Simulation summary

B3LYP-D4/C-PCM gives the second transition state in the aqueous cleavage of the Si-O bond of Si(OH)F2-OSiH3 (a cluster model of SiO2) by HF with H3PO4 (3 further explicit waters, etchant at 1 mol/L, its parts already together, associative path; at this point: H transfer) a d(Si–O) for the bond to the leaving group of 1.843 Å and an imaginary frequency (absolute value) of 388 cm⁻¹. B3LYP-D4/C-PCM predicts that the intermediate in the aqueous cleavage of the Si-O bond of Si(CH3)(OH)2-OSiH3 (a cluster model of a low-k organosilicate) by water (helped by NH4⁺) (3 further explicit waters, etchant at 1 mol/L, associative path; at this point: adduct) has a d(Si–O) for the bond to the leaving group of 1.766 Å. ωB97X-D3(BJ) gives the gas-phase reaction Si(CH3)3(OCH3) + Si(O)(OSiH3)2 → Si(CH3)3(OSi(OCH3)(OSiH3)2) (second reactant: a molecular model of a silanone, which is an Si=O; surface modeled: silica) a Si···O distance for the cleaved bond in the product of 3.40 Å, a Mayer bond order of the broken Si-O bond in the product of 0.00, a Si-O distance (shorter new bond in the product) of 1.63 Å, a Si-O Mayer bond order (shorter new bond in the product) of 1.23, a Si-O distance (longer new bond in the product) of 1.67 Å and a Si-O Mayer bond order (longer new bond in the product) of 1.01. B3LYP-D4/C-PCM gives the first intermediate in the aqueous cleavage of the Si-O bond of Si(OPO(OH)2)(OSiH3)2-OSiH3 (a cluster model of SiO2) by HF (3 further explicit waters, etchant at 1 mol/L, associative path; at this point: adduct) a d(Si–O) for the bond to the leaving group of 1.667 Å, a new Si–F bond length of 1.746 Å and a ∠(new ligand–central atom–leaving group) of 90 °. B3LYP-D4/C-PCM predicts that the first intermediate in the aqueous cleavage of the Si-O bond of SiF3-OAs(OH)2 (a cluster model of arsenic-doped oxide) by water (3 further explicit waters, in pure water, associative path; at this point: adduct) has a d(Si–O) for the bond to the leaving group of 1.633 Å. B3LYP-D4/C-PCM gives the second transition state in the aqueous cleavage of the Si-O bond of Si(CH3)(OH)2-OSiH3 (a cluster model of a low-k organosilicate) by water (helped by H2SO4) (3 further explicit waters, etchant at 1 mol/L, its parts already together, associative path; at this point: H transfer) a d(Si–O) for the bond to the leaving group of 1.845 Å and an imaginary frequency (absolute value) of 532 cm⁻¹. B3LYP-D4/C-PCM predicts that TS1 for Si–O bond cleavage in Si(OSiH₃)₃-OSiH₃ (SiO₂ cluster model) by aqueous OH⁻ (3 further explicit waters, etchant at 1 mol/L, associative path; at this point: Si-O forms) has a d(Si–O) for the bond to the leaving group of 1.674 Å, an imaginary frequency (absolute value) of 157 cm⁻¹, a length of the forming Si–O bond of 2.434 Å and an attack angle relative to the bond to the leaving group of 177 °. B3LYP-D4/C-PCM predicts that the first intermediate in the aqueous cleavage of the Si-O bond of Si(OH)2F-OSi(OH)3 (a cluster model of SiO2) by H2O2 (keeping its O-O bond) (3 further explicit waters, etchant at 1 mol/L, associative path; at this point: adduct) has a d(Si–O) for the bond to the leaving group of 1.662 Å. B3LYP-D4/C-PCM predicts that the second transition state in the aqueous cleavage of the Si-O bond of Si(CH=CH2)(OH)2-OSiH3 (a cluster model of a low-k film or a silane's monolayer) by HF2⁻ (3 further explicit waters, etchant at 1 mol/L, associative path; at this point: Si-O breaks and H transfer) has a d(Si–O) for the bond to the leaving group of 1.984 Å and an imaginary frequency (absolute value) of 151 cm⁻¹. ωB97X-D3(BJ) gives the protonolysis reaction SiCl₄(g) + CH₃CH(CH₃)OH(g) → SiCl₃OCH(CH₃)₂(g) + HCl(g) a d(Si–O) of the new bond in the first product of 1.61 Å, a MBO(Si–O) for the new bond in the first product of 1.30, a Hirshfeld atomic charge of silicon in product 1 of 0.40 e, a new H–Cl bond length in the second product of 1.28 Å and a H-Cl Mayer BO (bond formed, product 2) of 0.99. B3LYP-D4/C-PCM gives the intermediate state in Si-O bond cleavage by OH⁻(aq) in SiO₂ represented by the cluster Si(OH)₂F-OSiH₃ (no further explicit waters, etchant at 1 mol/L, associative path; at this point: adduct) a d(Si–O) for the bond to the leaving group of 1.746 Å. PBE0-D3(BJ) predicts that gaseous SiCl3OC(CH3)(CHC(CH3)(O)) has a Si-O interatomic distance of 1.72 Å, a r_min(Si–Cl) of 2.060 Å and a longest Si-Cl bond length of 2.12 Å. B3LYP-D4/C-PCM predicts that aqueous SiF-O at a corner of the cage Si4O6, whose other corners bear H (before any attack on the bond shown by the dash) has a d(Si–O) for the bond to the leaving group of 1.638 Å. B3LYP-D4/C-PCM gives the second transition state in the aqueous cleavage of the Si-O bond of Si(OH)-O at a corner of the prism Si6O9, on the edge between its two triangles, whose other corners bear H (a cluster model of SiO2) by HF (3 further explicit waters, etchant at 1 mol/L, associative path; at this point: 2 H transfers) a d(Si–O) for the bond to the leaving group of 1.946 Å and an imaginary frequency (absolute value) of 204 cm⁻¹. B3LYP-D4/C-PCM gives the first transition state in the aqueous cleavage of the Si-O bond of Si(OH)3-OTi(OH)3 (a cluster model of a silicate of Ti) by OH⁻ (3 further explicit waters, etchant at 1 mol/L, associative path; at this point: Si-O forms and 2 H transfers) a d(Si–O) for the bond to the leaving group of 1.670 Å, an imaginary frequency (absolute value) of 496 cm⁻¹, a length of the forming Si–O bond of 1.797 Å and an attack angle relative to the bond to the leaving group of 94 °. B3LYP-D4/C-PCM predicts that the second transition state in the aqueous cleavage of the Si-O bond of Si(OH)2F-OSiH3 (a cluster model of SiO2) by HF with H3PO4 (3 further explicit waters, etchant at 1 mol/L, its parts already together, associative path; at this point: H transfer) has a d(Si–O) for the bond to the leaving group of 1.835 Å and an imaginary frequency (absolute value) of 462 cm⁻¹. B3LYP-D4/C-PCM gives the third transition state in the aqueous cleavage of the Si-O bond of Si(OSiH3)2Cl-OSiH3 (a cluster model of SiO2) by HF with H3O⁺ (3 further explicit waters, etchant at 1 mol/L, its parts already together, associative path; at this point: Si-O breaks) a d(Si–O) for the bond to the leaving group of 2.252 Å and an imaginary frequency (absolute value) of 128 cm⁻¹. B3LYP-D4/C-PCM gives the first intermediate in the aqueous cleavage of the Si-O bond of Si(OH)3-OSn(OH)3 (a cluster model of a silicate of Sn) by acid hydrolysis with H3O⁺ (3 further explicit waters, etchant at 1 mol/L, associative path; at this point: adduct) a d(Si–O) for the bond to the leaving group of 1.761 Å. B3LYP-D4/C-PCM predicts that the third intermediate in the aqueous cleavage of the Si-O bond of SiF3-OSi(NH2)3 (a cluster model of silicon oxynitride) by acid hydrolysis with H3O⁺ (3 further explicit waters, etchant at 1 mol/L, associative path; at this point: adduct) has a d(Si–O) for the bond to the leaving group of 1.960 Å. B3LYP-D4/C-PCM predicts that the fourth transition state in the aqueous cleavage of the Si-O bond of SiF3-OSiH3 (a cluster model of SiO2) by OH⁻ (3 further explicit waters, etchant at 1 mol/L, associative path; at this point: Si-O breaks) has a d(Si–O) for the bond to the leaving group of 2.313 Å and an imaginary frequency (absolute value) of 76 cm⁻¹. B3LYP-D4/C-PCM predicts that the second saddle point along the reaction coordinate for Si–O cleavage by OH⁻ in water (SiO₂ modeled as a SiF₃-OSiH₃ cluster) (3 further explicit waters, etchant at 1 mol/L, associative path; at this point: Si-O forms) has a d(Si–O) for the bond to the leaving group of 1.669 Å, an imaginary frequency (absolute value) of 71 cm⁻¹, a length of the forming Si–O bond of 2.781 Å and an attack angle relative to the bond to the leaving group of 174 °. B3LYP-D4/C-PCM gives the third transition state in the aqueous cleavage of the Si-O bond of SiH(OSiH3)2-OSiH3 (a cluster model of hydrogen silsesquioxane) by HF (3 further explicit waters, etchant at 1 mol/L, associative path; at this point: Si-O breaks) a d(Si–O) for the bond to the leaving group of 2.223 Å and an imaginary frequency (absolute value) of 72 cm⁻¹. B3LYP-D4/C-PCM predicts that the second transition state in the aqueous cleavage of the Si-O bond of Si(C2H5)(OH)2-OSiH3 (a cluster model of a low-k film or a silane's monolayer) by OH⁻ (3 further explicit waters, etchant at 1 mol/L, associative path; at this point: Si-O breaks) has a d(Si–O) for the bond to the leaving group of 2.246 Å and an imaginary frequency (absolute value) of 171 cm⁻¹. ωB97X-D3(BJ) predicts that the gas-phase reaction SiCl3(CH2CH2CH3) + Si(OH)2(OSiH3)2 → Si(OH)(OSiH3)2(OSiCl2(CH2CH2CH3)) + HCl (second reactant: a molecular model of a geminal silanol; surface modeled: silica) has a d(Si–O) of the new bond in the first product of 1.62 Å, a MBO(Si–O) for the new bond in the first product of 1.21, a Hirshfeld atomic charge of the silicon at the reaction centre in the first product of 0.44 e, a new H–Cl bond length in the second product of 1.28 Å and a H-Cl Mayer BO (bond formed, product 2) of 0.99. B3LYP-D4/C-PCM predicts that the third intermediate in the aqueous cleavage of the Si-O bond of Si(OH)2-O in the ring Si(OH)2O(Si(OH)2O)3 (a cluster model of SiO2) by water (3 further explicit waters, in pure water, associative path; at this point: adduct) has a d(Si–O) for the bond to the leaving group of 2.031 Å. ωB97X-D3(BJ) gives the pre-reaction complex of the gas-phase reaction Si(OCH₃)₃(CH₂CH₂CH₃) + HOSiH₂OSiH₂OH → Si(OCH₃)₂(CH₂CH₂CH₃)(OSiH₂OSiH₂OH) + CH₃OH (singlet; path: proton relay through the neighboring OH; second reactant: a molecular model of a pair of neighbouring silanols; surface modeled: silica) a length of the Si–O bond that is cleaved in the reaction of 1.66 Å, a bond order (Mayer) of the Si–O bond broken on going from reactants to products of 1.06, a H-O distance (shorter bond that the reaction breaks) of 0.97 Å, a H-O Mayer bond order (shorter bond that the reaction breaks) of 0.92, a H-O distance (longer bond that the reaction breaks) of 0.98 Å and a H-O Mayer bond order (longer bond that the reaction breaks) of 0.91. B3LYP-D4/C-PCM gives the intermediate in the aqueous cleavage of the Si-O bond of Si(OSiH3)3-OH (a cluster model of SiO2) by H3PO4 with H3O⁺ (3 further explicit waters, etchant at 1 mol/L, its parts already together, associative path; at this point: adduct) a d(Si–O) for the bond to the leaving group of 1.982 Å. B3LYP-D4/C-PCM gives the intermediate in the aqueous cleavage of the Si-O bond of SiH2(SiH3)-OH (a cluster model of silicon) by HF with H3O⁺ (3 further explicit waters, etchant at 1 mol/L, its parts already together, associative path; at this point: adduct) a d(Si–O) for the bond to the leaving group of 2.307 Å, a new Si–F bond length of 1.707 Å and a ∠(new ligand–central atom–leaving group) of 175 °. B3LYP-D4/C-PCM predicts that the first saddle point on the reaction path for Si–O bond rupture by HCl in water-solvated SiF₃-OSiH₃ (cluster model for SiO₂) (3 further explicit waters, etchant at 1 mol/L, its parts already together, associative path; at this point: Si-O forms) has a d(Si–O) for the bond to the leaving group of 1.595 Å, an imaginary frequency (absolute value) of 150 cm⁻¹, a length of the forming Si–O bond of 2.197 Å and an attack angle relative to the bond to the leaving group of 87 °. B3LYP-D4/C-PCM predicts that the second intermediate in the aqueous cleavage of the Si-O bond of Si(OH)2-O in the ring Si(OH)2O(SiH2O)3 (a cluster model of SiO2) by H3PO4 (3 further explicit waters, etchant at 1 mol/L, associative path; at this point: adduct) has a d(Si–O) for the bond to the leaving group of 2.022 Å. B3LYP-D4/C-PCM predicts that the first intermediate in the aqueous cleavage of the Si-O bond of SiF3-OGe(OH)3 (a cluster model of SiGe's oxide) by H3PO4 (3 further explicit waters, etchant at 1 mol/L, associative path; at this point: adduct) has a d(Si–O) for the bond to the leaving group of 1.651 Å. B3LYP-D4/C-PCM predicts that the first transition state in the aqueous cleavage of the Si-O bond of Si(OH)3-OGe(OH)3 (a cluster model of SiGe's oxide) by HF (3 further explicit waters, etchant at 1 mol/L, associative path; at this point: Si-F forms and H transfer) has a d(Si–O) for the bond to the leaving group of 1.646 Å, an imaginary frequency (absolute value) of 176 cm⁻¹, a length of the forming Si–F bond of 2.177 Å and an attack angle relative to the bond to the leaving group of 82 °.